At the PBE level, a sheet of Tl4HF3 (remark: doubtful) shows an ionization potential of 4.30 eV.
At the PBE level, the (100) facet of Li2AgSb [Cmcm] (12.1 Å film) shows an ionization potential of 3.35 eV.
According to HSE03, a two-dimensional (2D) nanosheet of SnZnSe2 [R3m] (2 layers) (remark: doubtful) has an ionization potential of 6.70 eV.
At the rSCAN level, the (11-20) facet of ordered Ga0.5Al0.5N [R-3m] (8.8 Å film) shows an ionization potential of 4.92 eV.
According to rev-vdW-DF2, a two-dimensional (2D) nanosheet of ordered GeS0.5Se0.5 has an ionization potential of 4.56 eV.
At the PBEsol level, the (010) surface of Ga2InP2As [Imm2] (18.0 Å film) shows an ionization potential of 5.01 eV.
At the PBE level, the (010) facet of MgBe3O4 [Cm] (5.7 Å film) shows an ionization potential of 6.01 eV.
According to rev-vdW-DF2, a two-dimensional (2D) nanosheet of ordered InTe0.5Se0.5 [Cm] (1 layer) (remark: doubtful) has an ionization potential of 5.90 eV.
According to PBEsol, the (010) surface of GaAlB2N4 [Cm] (4.2 Å film) has an ionization potential of 5.47 eV.
At the r2SCAN level, a sheet of CuI [P3m1] (2 layers) shows an ionization potential of 4.93 eV. When CuI (F-43m) is measured, the ionisation energy is 6 eV (photoemission threshold).
At the r2SCAN level, the (100) surface of HfO2 [P42/nmc] (3.6 Å film) shows an ionization potential of 6.47 eV.
At the PBEsol+D3(BJ)-ATM level, the (110) facet of chalcopyrite AgInSe2 [I-42d] (12.9 Å film) shows an ionization potential of 5.53 eV.
At the PBE+D3(BJ) level, a two-dimensional (2D) nanosheet of Janus SnSSe [P3m1] (1 layer) (remark: doubtful) shows an ionization potential of 6.28 eV.
According to PBE, the (110) facet of tetragonal AgGaS2 (7.9 Å film) has an ionization potential of 5.86 eV.
According to PBE, a thin film exposing the (110) face of InN (about 11 Å thick, with Ga for the outermost In) has an ionization potential of 5.50 eV.
At the PBE level, the (100) facet of LiCuBr2 [Pmn21] (4.0 Å film) shows an ionization potential of 5.29 eV.